Computed values

PBEsol (partly with r2SCAN force constants) + T-matrix and Boltzmann transport run on 4H-SiC in P63mc, V on Si's site, 4H polytype, quasi-cubic (k) Si site, charge -1, 2 unpaired electrons, no free-carrier scattering, averaged over directions (remark: the same calculation in r2SCAN missed its lab check on dopants that give free carriers; the defect's scattering is probably a little low; leaves out scattering by the defect's spin or reorientation; from a small supercell, whose images affect the defect strongly; sensitive to a small gap between the defect's levels) finished: lattice heat conductivity for 1 × 10¹⁷ defects per cubic centimetre at 300 K = 423 W/m-K, phonon thermal conductivity at 300 K and a defect density of 1 × 10¹⁸ cm⁻³ = 408 W/m-K, κ_lat(300 K) at a defect concentration of 1×10¹⁹ cm⁻³ = 335 W/m-K, lattice thermal conductivity κ_L (300 K, 1e20 defects/cm³) = 198 W/m-K, κ_ph (T = 300 K, n_def = 1 × 10²¹ cm⁻³) = 87.6 W/m-K
PBEsol (partly with r2SCAN force constants) + T-matrix and Boltzmann transport run on w-AlN, P interstitial defect (P_i), -1 charge state, excluding phonon scattering by free carriers, isotropic average (remark: the same calculation in r2SCAN missed its lab check on dopants that give free carriers; the defect's scattering is probably a little low; rough, as it's largely extrapolated to long waves) finished: κ_ph (T = 300 K, n_def = 1 × 10²¹ cm⁻³) = 21.8 W/m-K
r2SCAN + T-matrix and Boltzmann transport run on β-Ga2O3 in C2/m, Cu on Ga's site, octahedral Ga site, neutral, 2 unpaired electrons, 1e20 defects/cm³, axes b < c < a (remark: this method missed its lab check; leaves out scattering by the defect's spin or reorientation) finished: lattice contribution to the thermal conductivity parallel to a at 300 K = 14.0 W/m-K, phonon thermal conductivity in the b direction at 300 K = 22.7 W/m-K, phonon thermal conductivity normal to the (001) plane at 300 K = 18.1 W/m-K
PBEsol (partly with r2SCAN force constants) + T-matrix and Boltzmann transport run on ZnInGaO4 in R3m, substitutional Al impurity at the Zn site (AlZn), modeled as ordered, net charge +1 per defect, ignoring phonon scattering by free carriers, mean over all directions (remark: the same calculation in r2SCAN missed its lab check on dopants that give free carriers; the defect's scattering is probably a little low; the real, disordered material conducts heat much less well) finished: lattice heat conductivity for 1 × 10¹⁷ defects per cubic centimetre at 300 K = 23.2 W/m-K, phonon thermal conductivity at 300 K and a defect density of 1 × 10¹⁸ cm⁻³ = 23.2 W/m-K, κ_lat(300 K) at a defect concentration of 1×10¹⁹ cm⁻³ = 23.0 W/m-K, lattice thermal conductivity κ_L (300 K, 1e20 defects/cm³) = 21.2 W/m-K, κ_ph (T = 300 K, n_def = 1 × 10²¹ cm⁻³) = 14.9 W/m-K